Relaxed structures from a DFT study of As on N's site at the perfect screw dislocation in BN (F-43m)

They can include metastable forms and reference structures, such as a clean host or a free molecule. Learned potentials proposed many of the starting structures, and made any amorphous part.

The defect in the dipole's cell (AsB288N287), relaxed in r2SCAN:
576
Lattice="13.5706 -12.5353 1.2763 13.1723 12.5353 -1.2763 0 0 10.2107" pbc="T T T"
N 7.899 5.995 -0.608
B 9.384 6.502 -0.48
N 9.382 8.05 -0.456
N 10.88 3.89 -0.353
N 16.781 6.028 -0.358
B 18.26 6.554 -0.433
N 15.315 3.933 -0.274
B 12.354 4.424 -0.31
B 16.783 4.471 -0.329
N 12.349 5.985 -0.335
B 13.821 6.521 -0.31
N 13.814 8.082 -0.285
B 10.856 8.578 -0.341
B 15.283 8.619 -0.279
N 10.85 10.131 -0.254
N 13.872 1.829 -0.156
B 15.327 2.371 -0.191
N 15.266 10.183 -0.2
B 12.303 10.673 -0.171
N 12.47 -0.277 0.029
B 9.504 0.198 0.011
B 25.087 0.219 0.009
B 2.745 0.268 0.017
B 13.912 0.263 -0.018
B 16.922 -1.803 0.192
N 8.151 -0.384 0.246
B 7.048 0.387 0.244
N 2.716 1.825 0.155
B 4.165 2.389 0.247
N 11.039 -2.391 0.25
N 4.171 3.947 0.336
B 19.953 -3.899 0.511
N 19.946 -2.336 0.462
B 8.082 -1.858 0.48
N 7.131 1.864 0.506
B 22.015 2.329 0.483
N 22.002 3.891 0.511
B 5.651 4.475 0.455
B 7.15 6.537 0.598
B 6.571 -3.901 0.765
N 6.57 -2.337 0.815
B 21.457 -1.86 0.795
N 20.497 1.864 0.768
B 8.651 2.333 0.793
N 8.644 3.895 0.764
B 19.005 4.476 0.817
N 10.128 5.973 0.844
N 19.007 6.027 0.795
N 5.085 -4.422 0.864
N 17.528 3.953 0.935
B 10.132 4.414 0.865
B 11.605 6.501 0.92
B 16.037 6.544 0.941
N 11.601 8.059 0.947
N 21.521 -0.388 1.03
B 20.418 0.387 1.031
B 17.528 2.4 1.024
N 13.102 3.909 0.998
B 14.57 4.447 0.992
N 14.565 6.008 0.965
N 16.032 8.105 0.964
B 13.068 8.596 1.002
B 3.552 -1.814 1.083
N 11.659 1.804 1.08
N 16.077 1.855 1.107
B 13.117 2.344 1.079
N 13.054 10.157 1.082
B 14.51 10.698 1.12
N 25.844 -0.3 1.243
N 10.288 -0.314 1.343
N 14.669 -0.253 1.298
N 3.499 -0.246 1.252
N 19.067 -0.204 1.295
B 0.543 0.241 1.29
B 11.714 0.233 1.266
B 22.875 0.19 1.265
B 4.923 0.317 1.332
B 16.11 0.29 1.251
B 14.704 -1.817 1.427
N 11.857 -10.743 1.471
B 13.316 -10.206 1.471
B 14.767 -8.104 1.546
N 14.755 -6.521 1.516
B 13.246 -3.893 1.526
N 13.24 -2.345 1.455
N 17.691 -2.321 1.548
B 10.294 -1.874 1.525
N 4.909 1.874 1.524
N 13.297 -8.635 1.551
B 11.753 -6.034 1.612
B 16.249 -5.982 1.599
N 11.777 -4.464 1.595
N 16.234 -4.421 1.586
B 17.716 -3.891 1.629
B 19.161 -1.791 1.578
N 22.792 1.774 1.6
B 10.314 -8.126 1.685
N 10.289 -6.564 1.697
N 19.245 -6.507 1.746
N 8.833 -2.417 1.702
B 6.369 2.409 1.708
B 8.822 -3.949 1.772
N 6.394 3.945 1.782
B 7.321 -6 1.948
N 20.714 -4.442 1.871
B 21.249 4.439 1.876
N 7.897 5.996 1.947
N 7.325 -4.444 1.957
N 19.755 3.946 2.045
B 7.891 4.441 1.952
B 22.207 -3.95 2.054
N 22.212 -2.42 2.126
B 19.735 2.412 2.119
B 9.383 6.502 2.074
B 18.261 6.554 2.119
N 9.382 8.05 2.098
B 4.335 -3.9 2.2
B 5.786 -1.798 2.248
N 9.427 1.782 2.228
N 10.879 3.89 2.2
B 12.354 4.423 2.242
B 16.783 4.471 2.224
N 12.348 5.985 2.218
N 16.782 6.028 2.195
B 13.82 6.521 2.242
B 10.855 8.578 2.213
N 4.318 -2.332 2.28
B 23.67 -1.884 2.302
N 18.276 1.882 2.303
B 10.895 2.321 2.281
N 15.316 3.933 2.279
N 13.814 8.082 2.268
B 15.283 8.618 2.274
N 10.85 10.131 2.299
N 13.873 1.829 2.397
B 15.327 2.371 2.361
N 15.266 10.182 2.353
B 12.304 10.672 2.382
N 1.3 -0.274 2.528
N 23.657 -0.33 2.484
N 5.697 -0.209 2.533
B 13.913 0.262 2.536
B 18.294 0.328 2.495
N 12.471 -0.28 2.584
N 16.869 -0.227 2.575
B 9.505 0.197 2.564
B 25.08 0.209 2.562
B 2.744 0.269 2.577
N 14.071 -10.735 2.701
B 15.543 -10.213 2.719
B 13.898 -5.924 2.66
N 15.465 -2.333 2.749
B 12.496 -1.843 2.72
B 16.927 -1.795 2.744
N 2.714 1.827 2.72
B 11.085 -10.229 2.824
N 15.537 -8.679 2.791
N 12.48 -6.547 2.847
N 13.98 -4.385 2.789
B 15.487 -3.892 2.819
N 11.043 -2.393 2.805
N 8.152 -0.385 2.799
B 7.048 0.387 2.797
B 4.162 2.387 2.804
N 11.065 -8.655 2.903
B 12.537 -8.129 2.853
B 17.005 -8.077 2.877
N 17.061 -6.499 2.883
B 11.042 -3.951 2.888
N 4.167 3.947 2.894
B 9.559 -6.033 3.028
B 18.51 -5.977 2.965
N 9.567 -4.483 3.006
N 18.48 -4.407 2.962
N 19.952 -2.329 3.015
B 8.083 -1.859 3.033
B 22.016 2.331 3.037
B 5.649 4.477 3.012
B 19.96 -3.893 3.062
N 7.131 1.864 3.059
N 22.005 3.893 3.065
N 8.073 -6.541 3.156
B 7.146 6.537 3.157
B 6.573 -3.901 3.317
B 21.459 -1.857 3.347
N 20.5 1.868 3.321
B 8.65 2.333 3.346
N 8.644 3.895 3.317
N 19.008 6.026 3.347
N 5.086 -4.422 3.417
N 6.571 -2.338 3.367
B 10.131 4.414 3.418
B 19.005 4.476 3.37
N 10.127 5.973 3.397
N 17.528 3.954 3.488
B 14.57 4.446 3.545
N 14.565 6.008 3.518
B 11.604 6.501 3.473
B 16.037 6.543 3.494
N 11.6 8.059 3.501
N 16.032 8.104 3.517
B 3.552 -1.815 3.637
N 21.524 -0.384 3.584
B 20.422 0.393 3.584
N 11.659 1.803 3.632
B 13.117 2.344 3.632
B 17.528 2.401 3.577
N 13.102 3.908 3.551
B 13.068 8.595 3.556
N 13.055 10.156 3.636
N 16.077 1.855 3.661
B 14.51 10.697 3.674
N 25.845 -0.301 3.797
N 3.5 -0.248 3.808
N 19.073 -0.196 3.848
B 0.543 0.239 3.847
B 11.714 0.232 3.819
B 22.876 0.191 3.819
B 16.11 0.29 3.805
N 10.288 -0.315 3.896
N 14.669 -0.255 3.853
B 4.923 0.316 3.886
N 11.842 -10.766 4.024
B 13.29 -10.24 4.025
N 13.246 -2.358 4.023
B 14.706 -1.821 3.985
N 13.261 -8.704 4.103
B 14.771 -8.348 4.1
As 14.764 -6.527 4.142
N 16.289 -4.364 4.145
B 13.25 -3.916 4.101
N 17.708 -2.299 4.102
B 10.295 -1.875 4.079
B 19.169 -1.778 4.131
N 4.909 1.873 4.079
B 10.318 -8.125 4.241
B 11.775 -6.027 4.188
B 16.48 -5.903 4.18
N 11.787 -4.469 4.157
B 17.74 -3.854 4.182
N 22.793 1.776 4.155
N 10.304 -6.563 4.26
N 19.237 -6.507 4.312
B 8.824 -3.95 4.326
N 8.834 -2.418 4.254
B 6.369 2.408 4.262
N 6.394 3.944 4.337
N 20.714 -4.441 4.426
B 21.249 4.44 4.43
B 7.322 -6 4.501
N 7.326 -4.445 4.509
B 7.891 4.44 4.506
N 7.896 5.995 4.503
B 22.207 -3.949 4.608
N 19.755 3.946 4.599
B 9.382 6.502 4.628
N 22.213 -2.418 4.679
B 19.735 2.412 4.673
N 16.782 6.028 4.747
B 18.261 6.553 4.672
N 9.381 8.051 4.651
B 4.336 -3.901 4.752
N 4.319 -2.333 4.833
B 5.787 -1.798 4.801
N 9.427 1.781 4.78
B 10.895 2.321 4.833
N 10.879 3.89 4.753
N 15.316 3.933 4.832
B 12.354 4.423 4.795
B 16.783 4.471 4.777
N 12.348 5.985 4.771
B 13.82 6.521 4.795
N 13.814 8.082 4.821
B 10.855 8.579 4.766
B 15.283 8.618 4.827
B 23.672 -1.881 4.855
N 13.873 1.829 4.95
N 18.276 1.882 4.856
B 15.327 2.371 4.914
N 10.851 10.134 4.852
N 15.266 10.181 4.907
B 12.304 10.676 4.935
N 23.662 -0.321 5.038
B 18.294 0.329 5.048
N 1.301 -0.275 5.083
N 12.471 -0.28 5.137
N 5.698 -0.21 5.087
N 16.868 -0.226 5.129
B 9.505 0.196 5.116
B 25.088 0.219 5.115
B 2.746 0.264 5.136
B 13.913 0.262 5.089
N 14.07 -10.736 5.264
B 15.542 -10.214 5.318
N 15.465 -2.332 5.308
B 12.496 -1.842 5.278
B 16.927 -1.795 5.299
B 7.049 0.386 5.349
N 2.717 1.819 5.286
B 11.085 -10.227 5.38
N 15.537 -8.679 5.409
B 12.533 -8.126 5.428
B 17.004 -8.08 5.44
N 13.984 -4.39 5.432
B 11.042 -3.95 5.449
B 15.49 -3.894 5.394
N 11.043 -2.393 5.359
N 8.152 -0.386 5.35
B 4.164 2.385 5.361
N 11.064 -8.654 5.462
N 12.47 -6.543 5.491
N 17.062 -6.5 5.499
N 18.482 -4.409 5.526
N 4.169 3.944 5.452
B 9.559 -6.033 5.587
B 18.512 -5.98 5.564
B 13.889 -5.933 5.621
N 9.567 -4.483 5.561
B 19.96 -3.894 5.62
N 19.954 -2.33 5.57
B 8.083 -1.859 5.585
N 7.131 1.863 5.612
B 22.016 2.331 5.591
N 22.003 3.893 5.62
B 5.65 4.472 5.569
N 8.073 -6.541 5.71
B 7.148 6.535 5.717
B 6.572 -3.902 5.87
N 6.571 -2.339 5.92
B 21.459 -1.857 5.901
N 20.498 1.865 5.875
B 8.651 2.332 5.899
N 8.644 3.894 5.87
B 19.004 4.476 5.923
N 19.007 6.026 5.9
N 5.086 -4.423 5.969
N 17.528 3.954 6.041
B 10.132 4.414 5.971
N 10.127 5.973 5.95
B 11.604 6.502 6.025
B 16.037 6.543 6.046
N 21.525 -0.383 6.136
B 20.42 0.388 6.138
B 17.527 2.401 6.13
N 13.102 3.909 6.103
B 14.57 4.447 6.098
N 14.565 6.008 6.071
N 11.6 8.06 6.053
N 16.032 8.104 6.07
B 13.068 8.597 6.108
B 3.553 -1.817 6.19
N 11.659 1.804 6.185
N 16.076 1.856 6.214
B 13.117 2.344 6.185
N 13.055 10.159 6.188
B 14.51 10.7 6.225
N 25.847 -0.294 6.35
N 10.288 -0.314 6.448
N 14.668 -0.252 6.406
N 3.501 -0.25 6.362
N 19.069 -0.203 6.402
B 0.545 0.248 6.398
B 11.714 0.233 6.372
B 22.878 0.194 6.372
B 4.924 0.315 6.44
B 16.11 0.291 6.358
B 14.705 -1.816 6.541
N 11.857 -10.741 6.579
B 13.316 -10.206 6.579
N 13.241 -2.343 6.587
B 10.294 -1.874 6.633
N 4.911 1.872 6.633
N 13.296 -8.633 6.662
B 14.766 -8.103 6.678
B 16.251 -5.983 6.732
N 11.779 -4.461 6.721
N 16.236 -4.422 6.697
B 13.248 -3.893 6.676
B 17.718 -3.892 6.737
N 17.693 -2.322 6.655
B 19.162 -1.791 6.686
N 22.796 1.779 6.707
B 10.314 -8.124 6.799
N 10.289 -6.561 6.829
N 14.755 -6.522 6.765
B 11.752 -6.031 6.762
N 8.833 -2.418 6.807
B 6.37 2.406 6.815
N 19.24 -6.509 6.876
B 8.822 -3.949 6.88
N 6.394 3.942 6.89
N 20.713 -4.443 6.981
B 21.247 4.439 6.984
B 7.321 -6 7.055
N 7.325 -4.445 7.062
B 7.892 4.439 7.06
N 7.895 5.994 7.056
B 22.207 -3.949 7.162
N 22.212 -2.418 7.233
B 19.734 2.41 7.226
N 19.753 3.945 7.152
B 9.383 6.502 7.181
B 18.259 6.553 7.225
N 9.381 8.051 7.204
B 4.336 -3.902 7.305
N 9.428 1.781 7.333
N 10.88 3.89 7.305
B 12.354 4.423 7.347
B 16.783 4.471 7.33
N 12.349 5.985 7.323
N 16.781 6.028 7.3
B 13.821 6.521 7.347
B 10.856 8.579 7.318
N 4.319 -2.334 7.386
B 23.672 -1.879 7.408
B 5.787 -1.799 7.354
N 18.275 1.88 7.409
B 10.895 2.322 7.386
N 15.315 3.933 7.384
N 13.815 8.082 7.373
B 15.283 8.619 7.379
N 10.85 10.134 7.404
N 13.872 1.83 7.503
B 15.327 2.371 7.467
N 15.266 10.183 7.458
B 12.304 10.676 7.487
N 1.3 -0.268 7.633
N 23.662 -0.32 7.591
N 5.698 -0.21 7.639
B 13.912 0.264 7.642
B 18.292 0.325 7.601
N 12.469 -0.275 7.692
N 16.867 -0.231 7.681
B 9.505 0.197 7.669
B 25.089 0.223 7.668
B 2.743 0.274 7.681
N 14.074 -10.718 7.813
B 12.493 -1.836 7.834
N 2.711 1.842 7.826
B 11.091 -10.22 7.931
B 15.531 -10.181 7.852
N 15.519 -8.613 7.936
B 15.479 -3.907 7.94
N 11.039 -2.389 7.914
N 15.462 -2.34 7.858
B 16.922 -1.803 7.851
N 8.152 -0.386 7.903
B 7.049 0.386 7.902
B 4.162 2.392 7.909
N 11.07 -8.649 8.012
B 12.544 -8.113 7.973
B 16.99 -8.07 7.988
N 12.529 -6.548 8.004
N 16.992 -6.507 8.021
B 14.016 -6.011 8.002
N 14.005 -4.437 7.953
B 11.039 -3.946 8.002
N 4.165 3.949 7.999
B 9.555 -6.032 8.141
B 18.476 -5.981 8.096
N 9.563 -4.481 8.116
N 18.466 -4.419 8.073
N 19.947 -2.336 8.121
B 8.082 -1.859 8.138
B 22.017 2.331 8.142
B 5.644 4.474 8.117
B 19.954 -3.899 8.171
N 7.133 1.863 8.164
N 22.004 3.893 8.171
N 8.069 -6.54 8.266
B 7.141 6.535 8.262
B 6.571 -3.901 8.423
N 20.498 1.864 8.427
N 8.645 3.894 8.421
N 5.085 -4.423 8.522
N 6.57 -2.338 8.472
B 21.458 -1.859 8.454
B 8.652 2.332 8.451
B 10.133 4.414 8.523
B 19.003 4.476 8.476
N 10.129 5.973 8.502
N 19.005 6.026 8.453
N 17.527 3.953 8.593
N 14.565 6.008 8.623
B 11.605 6.502 8.578
B 16.037 6.544 8.599
N 11.601 8.059 8.605
N 16.032 8.105 8.622
B 3.553 -1.815 8.74
N 21.523 -0.386 8.688
B 20.419 0.387 8.69
N 11.658 1.806 8.738
B 13.117 2.345 8.738
B 17.527 2.399 8.682
N 13.102 3.909 8.656
B 14.57 4.447 8.651
B 13.068 8.596 8.66
N 13.054 10.158 8.74
N 16.076 1.854 8.766
B 14.51 10.699 8.777
N 25.847 -0.294 8.902
N 3.5 -0.245 8.909
B 0.545 0.248 8.949
B 11.712 0.237 8.925
B 22.877 0.193 8.923
B 16.109 0.288 8.91
N 10.286 -0.312 9.001
N 14.668 -0.255 8.957
N 19.067 -0.205 8.954
B 4.924 0.317 8.989
N 11.858 -10.739 9.13
B 13.317 -10.199 9.13
N 13.245 -2.359 9.127
B 14.704 -1.822 9.089
N 13.298 -8.631 9.212
B 14.77 -8.095 9.218
N 14.762 -6.526 9.246
N 16.233 -4.424 9.246
B 13.257 -3.924 9.208
N 17.69 -2.325 9.207
B 10.292 -1.871 9.184
B 19.159 -1.794 9.238
N 4.911 1.874 9.181
B 10.319 -8.122 9.347
B 11.785 -6.031 9.291
B 16.242 -5.989 9.27
N 11.785 -4.467 9.263
B 17.711 -3.895 9.288
N 22.796 1.777 9.258
N 10.305 -6.562 9.367
N 19.222 -6.509 9.415
B 8.819 -3.948 9.431
N 8.831 -2.416 9.36
B 6.371 2.408 9.365
N 6.396 3.944 9.439
N 20.708 -4.444 9.531
B 21.247 4.439 9.534
B 7.318 -6 9.606
N 7.322 -4.444 9.615
B 7.893 4.44 9.61
B 22.206 -3.951 9.713
N 19.753 3.945 9.703
N 22.211 -2.42 9.785
B 19.733 2.41 9.778
B 4.335 -3.9 9.857
N 4.318 -2.332 9.938
B 5.786 -1.798 9.906
N 9.427 1.782 9.886
B 10.894 2.322 9.939
B 23.671 -1.881 9.96
N 18.274 1.88 9.961
N 23.66 -0.322 10.143
N 1.3 -0.273 10.184
N 5.697 -0.209 10.191
N 16.867 -0.231 10.233
B 18.291 0.324 10.153
N 14.074 -10.718 10.363
B 15.531 -10.18 10.397
N 15.462 -2.34 10.408
B 12.493 -1.838 10.375
B 11.091 -10.221 10.482
N 15.519 -8.612 10.479
B 12.545 -8.114 10.518
B 16.99 -8.069 10.537
N 12.53 -6.549 10.536
B 14.015 -6.012 10.488
N 14.004 -4.437 10.484
B 11.038 -3.948 10.546
B 15.478 -3.906 10.485
N 11.07 -8.65 10.563
N 16.992 -6.506 10.565
B 18.476 -5.98 10.641
N 18.465 -4.418 10.623
B 9.553 -6.033 10.683
N 9.562 -4.482 10.663
N 8.068 -6.541 10.813
